Calculated properties

zinc-blende CdSe (space group F-43m) by derived from the RPA on formation and cohesion (on r2SCAN's orbitals) => heat of formation per weight by the RPA 0.732 kJ/g
Fe5Co3 (space group Im-3m) by derived from the RPA on formation and cohesion (on r2SCAN's orbitals) => heat of formation per weight by the RPA 0.239 kJ/g
Zr3Te4 (space group Cmmm, No. 65) by derived from the RPA on formation and cohesion (on r2SCAN's orbitals) => heat of formation per weight by the RPA 0.792 kJ/g
NaCdAs (space group Pnma, No. 62) by derived from the RPA on formation and cohesion (on r2SCAN's orbitals) => heat of formation per weight by the RPA 0.661 kJ/g